First-principles data

Compound, Space group, Case, Theory, net spin magnetisation per cell [μ_B], Maximum atom-resolved spin moment [μ_B]
MgCd2ZnO4, Pm, "neutral missing Cd atom (site 2 of 2), 32-atom cell", DFT-PBE, 2, 0.357